Calculated properties

Ag2 Cr2 O7 (space group C2/m, no. 12) by r²SCAN => elastic stiffness C46 0.4 GPa
Zr2InSb3 (space group P-4m2) by r²SCAN => N(EF) 0.35 per eV per atom
Cl6 Co1 Cs1 Rh1 (space group C2, no. 5) by r²SCAN+U+rVV10 => VB effective density of states at 300 K 2.7e+20 cm^-3, VB1–VB2 splitting in the spin channel of the VBM 0.02 eV, ΔE to VB top of opposite spin 0.04 eV
usovite-type Ba2CaMnV2F14 by r²SCAN+U => volume 13.9 Å³/atom
NaLaCr2O8 (space group I-4m2) by r²SCAN => basal-plane hole effective mass 4.3 m_0, effective hole mass along the crystallographic c axis 9.9 m_0
Ho1 K3 O7 Si2 (space group P63/mcm, no. 193) by r²SCAN shifted to the HSE06 gap (remark: 4f levels left out) => direct-transition absorption onset at α = 1 × 10⁴ cm⁻¹ 6.38 eV, theoretical excess of the optical onset over the energy gap 1.03 eV, direct-transition absorption onset at α = 10 × 10⁴ cm⁻¹ 7.25 eV, 589 nm absorption coefficient due to k-conserving transitions 0.00 per μm, ideal solar conversion efficiency of a 0.5 micron thick PV cell without phonon-assisted absorption 0.0 %
Hf1 Ni4 Zn1 (space group F-43m, no. 216) by r²SCAN => real part of the dielectric constant at a wavelength of 633 nm -7.6, dielectric loss factor ε″ at 633 nm wavelength 17
Mg1 Si1 (space group Cmcm, no. 63) by r²SCAN => 3p orbital population per Si atom (occupied states) 3.6, barycentre of the filled part of the Si 3p band referenced to the Fermi energy -3.75 eV
Bi1 La2 Sb1 Sc2 (space group I4mm, no. 107) by r²SCAN+rVV10 => enthalpy of formation -0.95 eV per atom
Ba3 Cl3 N1 (space group C2/m, no. 12) by r²SCAN+rVV10 shifted to the HSE06 gap => index of refraction at 589 nm for light polarized 36° from the c-axis 1.86, refractive index at 589 nm in a direction 47° from the a axis 1.96, refractive index along the b axis at 589 nm 2.04
In1 Li1 Pd1 Sc1 (space group F-43m, no. 216) by r²SCAN => interband part of Im ε(ω) at a photon energy of 3 eV 16, interband part of Im ε(ω) at a photon energy of 5 eV 11
Ag1 Cl9 Cs3 Sn2 (space group P-3m1, no. 164) by r²SCAN+rVV10 => R(450 nm) 17 %, R(550 nm) 8 %, R(633 nm) 15 %, R(650 nm) 15 %
Co3 Ga1 Pr3 (space group Cmcm, no. 63) by r²SCAN => 4p orbital population per Ga atom (occupied states) 2.4, barycentre of the filled part of the Ga 4p band referenced to the Fermi energy -2.37 eV
Ag3 In2 Sn2 (space group C2/m, no. 12) by r²SCAN => real part of the dielectric constant at a wavelength of 633 nm -20, dielectric loss factor ε″ at 633 nm wavelength 22
Ga1 Hf1 Ta1 (space group Ima2, no. 46) by r²SCAN => ⟨q_Bader⟩(Hf) 1.21 e, ⟨q_Bader⟩(Ta) 0.12 e, ⟨q_Bader⟩(Ga) -1.33 e
Sc2PtP (space group Amm2) by r²SCAN => bulk modulus B 128 GPa
B1 N1 Ni1 Zr1 (space group P4/nmm, no. 129) by r²SCAN => bulk modulus B 256 GPa
Ce3 Cu1 Ge1 S7 (space group P63, no. 173) by r²SCAN => in-plane (ab) electron effective mass 22 m_0, electron mass parallel to the c-axis 9.7 m_0
Nb1 Ru5 Ti4 (space group P4/mmm, no. 123) by r²SCAN => enthalpy of formation -0.72 eV per atom
Mo2 Na2 O11 Se2 (space group C2/c, no. 15) by r²SCAN => hull distance 0.0 meV per atom, cohesive energy of the solid 4.63 eV per atom, crystal density 4.14 g/cm^3
V3Ru4Ge (space group R-3m) by r²SCAN => reflectance trough wavelength 460 nm, reflectivity at the bottom of the spectral dip 59 %
Ag5 Ba6 Sn1 (space group Immm, no. 71) by r²SCAN => N(EF) with SOC 0.78 per eV per atom
La4SnSi (space group P21/m) by r²SCAN => saturation magnetization 0.010 T
FeCo3N (space group Pm-3m) by HSE06 => theoretical electronic band gap 0.00 eV